DFT results

r2SCAN+rVV10 gives C4P2F12 (space group P21/c) a hole self-trapping energy of 0.491 eV and a depth of the self-trapped hole's level of 1.19 eV.
r2SCAN+rVV10 predicts that BiGeTe3 (space group R-3) (remark: no self-trapped carrier was found) has a hole self-trapping energy of 0.00 eV.